Simulation summary

PBE run on ordered InAs0.5Sb0.5(11-20) surface (#156), 4.5 Å film finished: electron affinity (EA) = 3.6 eV
HSE06@PBE run on Bi2O3(0001) surface (#167), 6.9 Å film finished: electron affinity (EA) = 1.7 eV
rev-vdW-DF2 run on ordered Si0.5Ge0.5 (#8), neutral silicon on the germanium site (SiGe) (site 3 of 5), 30-atom cell, Ge-rich (remark: doubtful: it includes the strain energy of another functional's geometry) finished: E_f = -0.1 eV
PBEsol run on ordered RhSi0.5Ge0.5 (#26) finished: E_f = -0.7 eV atom⁻¹
revPBE run on CaCd3 (Pm-3m) finished: volume = 26 Å³ per atom
r2SCAN run on ordered Hf0.5Ti1.5N (#31), carbon-for-nitrogen substitution (CN) (next to 2 Hf and 4 Ti), 25% C finished: density of states N(E) averaged over approximately EF ± 0.4 eV = 0.493 states/eV per atom
LAK run on C15 V2Zr (#227), neutral zirconium on the vanadium site (Zr_V), 24-atom cell finished: density of states N(E) averaged over approximately EF ± 0.4 eV = 1.653 states/eV per atom
SevenNet-0 (machine-learned potential) run on ordered Sn0.5Si0.5O2 (#47) finished: maximum phonon frequency at Γ (simulation cell) = 887.6 1/cm
LDA run on Al3As2GaP2 (#6), silicon-for-gallium substitution (SiGa), 1 in 4 (remark: doubtful: it includes the strain energy of another functional's geometry) finished: substitution energy = 1.3 eV
PBEsol run on ordered Ge0.25Si0.75O2 (#65) finished: a = 5.988 angstrom, b = 6.035 angstrom, c lattice constant = 5.466 angstrom
RPBE run on gamma-CuTi(100) surface, 9.4 Å film finished: surface energy = 1.8 J m⁻²
r2SCAN+D3(BJ) run on GeSSe (#156), nanosheet, 1 layer finished: cleavage energy Ecl = 0.3 J m⁻²
r2SCAN run on La2C3 (I-43d), neutral C vacancy, 40-atom cell, La-rich finished: E_f = 0.4 eV
PBEsol run on MnP-type PdGe (Pnma), (001) surface, 6.3 Å film finished: work function φ = 4.4 eV
PBE run on α-MnS (Fm-3m), P substituting for S, 1 in 16 (remark: not the ground state) finished: density of states N(E) averaged over approximately EF ± 0.4 eV = 0.556 states/eV per atom, spin polarization ratio near the Fermi energy = -13.41 %, total spin moment per cell = 69.06 μ_B, largest atomic spin magnetic moment = 3.969 μ_B
r2SCAN run on N3NbTi2 (#139), bismuth-for-niobium substitution (BiNb), 1 in 5 finished: density of states N(E) averaged over approximately EF ± 0.4 eV = 0.431 states/eV per atom